Computed values

At the DFT (r2SCAN) level, a Ga atom (bonded to 4 O; 3.10 Å from the defect) at an O vacancy holding one H (charge +1; as H on metal; the missing O was bonded to 1 In and 2 Ga; nearest metals Ga at 1.7 Å, In at 2.1 Å, Ga at 2.3 Å, Ga at 3.2 Å and Ga at 3.4 Å) in amorphous oxide of In and Ga in the atomic ratio 1:5 (remark: not checked against measurements; a learned potential made the glass; without the cell's charged background, about 0.2 eV higher per unit of positive charge; with the core hole its sign may differ) shows a Ga 1s binding energy shift in the initial-state approximation, relative to the Ga mean in the pristine film of -0.05 eV and an initial-state gallium 1s core-electron binding energy minus that of the same atom without the defect of 0.06 eV.
According to binary-encounter-Bethe (BEB) theory on G0W0 levels//ωB97X-D3(BJ), gaseous AgCl(N2) (name: chloro(dinitrogen)silver) (remark: not checked against measurements) has a maximum total electron ionization cross section σ_max of 12.2 Å² and an electron energy at which the ionization cross section peaks of 79 eV.
According to r²SCAN+rVV10, C_3≡C• dangling bond near the interface of SiO2 on diamond(111) (0.7 Å into the diamond from interface 1, total charge 0, reaction: C• + HF → C-F + H) (remark: one path at one site in one model; not checked against measurements) has an ETS − EIS of 2.96 eV, a reverse activation energy of 0.83 eV and a reaction energy of 2.13 eV.
According to transition-state theory on rev-vdW-DF2 with r²SCAN+rVV10's prefactor, Mn single adatom on wurtzite-structure ZnO (10-10), no adsorbates (remark: the same calculation in r2SCAN+rVV10 missed its lab check on barriers; the adatom is metastable, as it's lower once it enters or rearranges the surface) has a single-path hopping rate in the second most favourable direction at 25 °C of 6.7e-14 s⁻¹, a single-path hopping rate in the second most favourable direction at 100 °C of 1.4e-08 s⁻¹, a single-path hopping rate in the second most favourable direction at 250 °C of 0.015 s⁻¹ and a single-path hopping rate in the second most favourable direction at 400 °C of 35 s⁻¹.
According to DFT (r2SCAN), an O atom (bonded to 4 In; 1.64 Å from the defect) at an O vacancy (charge +2; the missing O was bonded to 4 In; nearest metals In at 2.1 Å, In at 2.2 Å, In at 2.5 Å, In at 2.7 Å and In at 3.0 Å) in amorphous oxide with a metal composition of In:Ga:Zn = 10:1:1 (remark: such values missed their lab check; a learned potential made the glass; includes a lasting rearrangement of the glass) has a C_Q(¹⁷O) of 3.69 MHz and an EFG tensor asymmetry of 0.15.
At the r²SCAN molecular dynamics level, the recoil ejection of AlCl from the surface of surface obtained by adding 4.8 Cl atoms per nm² to bare Al(111) (kick along the outward normal to the group fragment of 1 Al and 1 Cl as a whole with ligands that it shared with its neighbours, which has 9 Al-Al and 1 Cl-Al bonds to the surface and whose Al lies 5.60 Å below the highest atom, 0.83 nm² cell at 0 K) (remark: not checked against measurements; it's so stretched that it may come apart) shows an est. post-escape outward K.E. of Al2Cl4 (recoil energy 5.309 eV) of 0.44 eV.
At the hybrid DFT (HSE06) level, a substitutional Au impurity at the Ge site in rutile GeO2 (P4_2/mnm, tetragonal) (charge -1, spin 1, about D2h symmetry, nucleus: Ge with 6 O at 1.84 to 1.91 Å, 3.44 Å from the atom with the most spin, mean of 4 alike) (remark: the isotropic part lacks core polarization) shows a ⁷³Ge isotropic HF parameter a of -0.41 MHz and a ⁷³Ge dipolar hyperfine constant T (A∥ = a_iso + 2T) of -0.12 MHz.
At the HSE06 on r²SCAN geometries level, cobalt interstitial in amorphous WO3 (charge +3, mean over cells) (remark: not checked against measurements; a learned potential made the glass; a saddle is unconfirmed; a lower path may be missing) shows a migration barrier over 10 Å from the lowest-energy site of 2.80 eV.
At the rev-vdW-DF2//r²SCAN+rVV10 level, the etch step *Zr + *OH + HF(g) + HF(g) → *Zr-F + HF(g) + H2O(g) (HF turning OH into H2O, with a second HF as the proton's relay) on hydroxylated m-ZrO2(001), bridging OH 7.5 nm⁻² (1.07 nm² cell) (remark: not checked against measurements) shows an energy change on co-adsorbing the two unreacted molecules (negative means bound) of -1.26 eV, a ΣE(isolated products) − ΣE(isolated reactants) of 0.11 eV, a net energy change from separated reactants to separated products at the best site located of -0.46 eV and an energy change on forming the adsorbed products from the separated reactants of -1.66 eV.
At the LAK on r²SCAN geometries level, an In atom (bonded to 6 O at 2.01 to 2.60 Å) in In2O3 (amorphous) (defect-free, quenched sample 5) (remark: such values missed their lab check, which had only other elements; a learned potential made the glass) shows an indium-115 quadrupolar coupling C_Q of -388 MHz.
At the DFT (r2SCAN) level, the Be–N complex (Be_{In}–N_{P}) in zincblende InP (F-43m, cubic) (charge +2, Cs symmetry, local vibrational mode: the 6th highest of 9 found about its light atoms, in a phonon gap) shows a fractional contribution to the mode kinetic energy from a P neighbour 1.62 Å away from the N of the defect of 0.03.
At the DFT (r2SCAN) level, a N interstitial in zincblende GaAs (F-43m, cubic) (charge -1, Cs symmetry, local vibrational mode: the 2nd highest of 3) shows a harmonic wavenumber shift Δν for ¹⁵N-for-¹⁴N substitution at the defect's nitrogen atom of -18.6 cm^-1.
According to r²SCAN molecular dynamics, one impact of a neutral 25 eV Cl atom on reconstructed β-Si3N4(0001) without any termination (incident along the normal, aimed at a point 0.1 Å from the highest Si atom, on a line that passes 0.10 Å from Si 0.6 Å below the top and 1.66 Å from N at the top, slab at 0 K, depths below the host's highest atom, negative above it) (remark: one trajectory, not a mean) has an instantaneous depth of the bombarding particle 0.8 fs into the trajectory of -3.16 Å, an instantaneous depth of the bombarding particle 6.1 fs into the trajectory of -2.53 Å, an instantaneous depth of the bombarding particle 11.5 fs into the trajectory of -1.90 Å, an instantaneous depth of the bombarding particle 16.8 fs into the trajectory of -1.27 Å, an instantaneous depth of the bombarding particle 22.3 fs into the trajectory of -0.75 Å and an instantaneous depth of the bombarding particle 29.6 fs into the trajectory of -0.65 Å.
At the DFT (r2SCAN) level, a N interstitial in HfZrO4 (Pc, monoclinic) (net spin 1 μB at charge -2 and 0 μB at charge -3) (remark: one charge is never the lowest (negative U); the same atoms are lower as another defect) shows a ΔQ (-2/-3) of 3.40 amu^½ Å and a maximum atomic displacement between charge states -2 and -3 of 0.17 Å.
According to HSE06 on r²SCAN+rVV10 geometries, antipolar Pbca-ZrO2 with 6.25% of the host cations replaced by scandium and 3.12% by molybdenum (stress-free, one quasi-random Zr29Sc2MoO64 cell) (remark: not checked against measurements) has an E − E_Pca2_1 of -2.4 meV per formula unit.
According to ωB97M-V/SMD//B3LYP-D4, aqueous-phase Si–N bond scission in the SiCN cluster model Si(CH3)3-NHSiH3 by HF in the presence of HCl (3 further explicit waters, etchant at 1 mol/L, its parts already together, direct path with no adduct) (remark: this method missed its lab check; the change with temperature is unreliable; ωB97M-V's Si-N barriers are far below those from measured etch rates) has a maximum Gibbs energy rise from the reactants or any minimum to a later transition state at 80 °C of 35.3 kJ/mol and a log10(k_Eyring/s⁻¹) per bond at 80 °C with 1 mol/L pre-associated etchant of 7.7.
According to r²SCAN+rVV10//rev-vdW-DF2, the reaction SiH2Cl2* → SiH2Cl* + Cl* on Si-terminated TaSi2(10-12) precovered with 15.7 F per nm² (1.53 nm² cell) (remark: the same calculation in rev-vdW-DF2 missed its lab check on clean surfaces' barriers; the layer has a lower arrangement that the search missed; the surface itself rearranges; counts from the reactant's rearranged layer; the top may be too high, as its layer is in a higher form than the reactant's; the search may have missed a lower arrangement of the layer; may include a further rebuilding of the surface; it binds differently on the clean surface) has a coverage-induced shift of the transition-state energy from its clean-surface value, both relative to the gas phase of 3.50 eV.
According to r²SCAN+rVV10, the reaction Si3H8(g) → Si2H5* + SiH3* (dissociative adsorption; Si2H5 goes to the Si adatom and SiH3 to the Si rest atom) at an adatom and the nearest rest atom (bare Si and bare Si) on clean Si(111)-2×2 with adatoms (1.54 nm² cell) has a length of the new Si-Si bond in the product (shorter of two) of 2.34 Å and a length of the new Si-Si bond in the product (longer of two) of 2.36 Å.
According to a collision-limit estimate on CCSD(T)//PBE0-D3(BJ), the gas-phase reaction HfMe(OMe)3 → Hf(OMe)3 + Me (remark: not checked against measurements) has a log10 k∞ (s⁻¹), upper bound, 200 °C of -16.4, a log10 k∞ (s⁻¹), upper bound, 300 °C of -10.3 and a log10 k∞ (s⁻¹), upper bound, 400 °C of -5.9.
According to RPBE, cubic HfN (Fm-3m, cubic) (in shear on (111) along [11-2], other stresses relaxed) has a Cauchy shear stress at 21% shear strain of 29.3 GPa and a Cauchy shear stress at 24.5% shear strain of 32.1 GPa.
At the PBEsol on HSE06 geometries level, Mg on Al's site next to Zn on Al's site in wurtzite AlN (P63mc) (charge +1, spin 3/2, about C1 symmetry) (remark: the ground state is unsure) shows a N↑ − N↓ summed over all Al atoms of 0.07 electrons, a N↑ − N↓ summed over all Mg atoms of 0.03 electrons, a N↑ − N↓ summed over all N atoms of 2.78 electrons and a N↑ − N↓ summed over all Zn atoms of 0.12 electrons.
According to ωB97X-D3(BJ), the saddle point for the gas-phase IrH3F3 + AlH3 → IrH4F2 + AlH2F ligand-exchange reaction (quartet path) has an imaginary-mode wavenumber (magnitude) of 194 cm^-1, a F···Al separation in the additional bonding contact between the reactants of 1.81 Å, a MBO(F–Al) for the additional bond between reactants 1 and 2 of 0.67, a Hirshfeld partial charge summed over the first reactant's atoms of -0.14 e and a net unpaired spin population on the atoms from the first reactant of 1.92.
At the RPBE on rescaled r²SCAN geometries level, the Mn-B pair (Mn on Cu's site and interstitial B) in cubic Cu (Fm-3m, cubic) (108-site supercell, 4.07 Å apart, sharing 1 host neighbour, B beside 6 Cu) (remark: not checked against measurements; the lone B has another site of nearly the same energy) shows a binding energy Eb (positive values indicate an attractive interaction) of 0.008 eV.
At the ωB97M-V/SMD//B3LYP-D4 level, the Si(CH3)(NH2)2-NHSiH3 + 2 HF reaction (aqueous, Si-N cleavage, SiCN cluster model) (3 further explicit waters, etchant at 1 mol/L, its parts already together, associative path) (remark: this method missed its lab check; probably overstates the barrier, as another protonated group would leave first; ωB97M-V's Si-N barriers are far below those from measured etch rates) shows a maximum Gibbs energy rise from the reactants or any minimum to a later transition state at 25 °C of 40.9 kJ/mol and a log10(k_Eyring/s⁻¹) per bond at 25 °C with 1 mol/L pre-associated etchant of 5.6.
According to DFT (r2SCAN), an O atom (of a hydroxyl; neighbours In at 2.12 Å (which has 6 O), In at 2.14 Å (6 O); H at 0.978 Å; 0.98 Å from the defect) at interstitial H (charge +1; as a hydroxyl; nearest metals Zn at 2.3 Å, In at 2.5 Å, In at 2.6 Å, In at 2.8 Å and In at 2.9 Å) in amorphous In-Zn oxide (In:Zn = 1:2) (remark: not checked against measurements; a learned potential made the glass; without the cell's charged background, about 0.2 eV higher per unit of positive charge; with the core hole its sign may differ) has an O 1s binding energy shift in the initial-state approximation, relative to the O mean in the pristine film of 0.19 eV and an initial-state oxygen 1s core-electron binding energy minus that of the same atom without the defect of 0.72 eV.
According to DFT (r2SCAN), an In atom (bonded to 5 O; 3.52 Å from the defect) at an O vacancy (charge +2; the missing O was bonded to 3 In; nearest metals In at 2.3 Å, In at 2.4 Å, In at 2.4 Å, In at 3.2 Å and In at 3.5 Å) in amorphous oxide of In and Zn in the atomic ratio 5:1 (remark: not checked against measurements; a learned potential made the glass; without the cell's charged background, about 0.2 eV higher per unit of positive charge; with the core hole its sign may differ) has an In 1s binding energy shift in the initial-state approximation, relative to the In mean in the pristine film of 0.19 eV and an initial-state indium 1s core-electron binding energy minus that of the same atom without the defect of 0.15 eV.
According to HISS, V_P near the interface of an Al2O3 layer on the In-terminated InP(001) surface (1.9 Å into the InP from interface 2, the lower cation-terminated (001) face of InP against Al2O3, at a site bonded to 4 In) (remark: one site in one model; the defect moves or rebonds away from this site; includes a wider rearrangement of the stack; the same calculation in HSE06 missed its lab check) has a thermodynamic charge-state transition energy (+3/+1) from the valence band top of InP of 1.30 eV.
According to optB88-vdW//rev-vdW-DF2, N2O* → N2* + O* on Ru(0001) precovered with 9.8 O/nm² (1.02 nm² cell) (remark: the same calculation in rev-vdW-DF2 missed its lab check on clean surfaces' barriers; the barrier may be too high, as the path starts above the reactants' lowest state) has a barrier height from the adsorbed reactant to the transition state of 0.37 eV, a transition-state energy relative to the separately adsorbed products of 2.66 eV, an apparent activation barrier, referenced to the gas-phase reactant of -0.35 eV and a coverage-induced shift of the transition-state energy from its clean-surface value, both relative to the gas phase of 0.82 eV.
According to hybrid DFT (HSE06), C on Al's site next to Ga on Al's site in alpha-Al2O3 (R-3c) (in its lowest form at each charge) (remark: not checked against measurements) has a change in defect formation energy at -1.5% volumetric strain under hydrostatic deformation, charge state +1, Fermi level at the VBM of 121 meV, a change in defect formation energy at +1.5% volumetric strain under hydrostatic deformation, charge state +1, Fermi level at the VBM of -129 meV, a formation energy at -2% (001) biaxial strain relative to the unstrained crystal, charge state +1, Fermi level at the valence band maximum of 69 meV, a formation energy at +2% (001) biaxial strain relative to the unstrained crystal, charge state +1, Fermi level at the valence band maximum of 74 meV, a change in defect formation energy at -1% strain under uniaxial stress along [100] for charge state +1, most favorable orientation, Fermi level at the VBM of 11 meV and a change in defect formation energy at +1% strain under uniaxial stress along [100] for charge state +1, most favorable orientation, Fermi level at the VBM of 11 meV.
At the RPBE level, a near-interface Si dangling bond with three O back-bonds at SiO2/Si-strained Si0.5Ge0.5(001) (3.6 Å into the amorphous SiO2 from interface 2, total charge 0, reaction: Si-H → bare Si + H on a nearby anion) (remark: one path at one site in one model; the same calculation in HSE06 missed its lab check) shows an ETS − EIS of 3.46 eV, a reverse activation energy of 1.18 eV and a reaction energy of 2.29 eV.
At the TASK level, a normal C–C bond with one extra Cl close to the SiO2/4H-SiC interface on the polar faces (model 4) (1.1 Å into the 4H-SiC from interface 1, the Si face, (0001), of 4H-SiC against SiO2) (remark: one site in one model; shallow levels aren't counted; the passivant doesn't stay bonded at the defect; the defect moves or rebonds away from this site; its depth differs with its charge) shows a stable charge state q at EF = EV (4H-SiC) of 1 e and a defect charge state with the Fermi level at the conduction band edge of 4H-SiC of -1 e.
At the rev-vdW-DF2 on r²SCAN+rVV10 geometries level, one N2 molecule in amorphous phase of La2Si2O7 (at one cell's bottleneck, in a ring of 4 La, 1 Si and 5 O atoms, centred 0.95 Å from the nearest atom of the undisturbed glass, closest contact N to O 2.40 Å) (remark: not checked against measurements; a learned potential made the glass; bonds of the glass change; a lower path may be missing) shows an activation energy for permeation, from the gas phase to the top of the easiest path through the glass of 2.33 eV and a bottleneck energy of the easiest diffusion path through the glass, relative to the most stable site of 1.67 eV.